Computed values

Formula, Space group, Method, Formation energy referenced to the I4/mmm phases of OsO₂Cl₂ and OsO₂Br₂ [meV/atom]
OsO₂BrCl, Fmm2, r2SCAN+D3(BJ), 0.448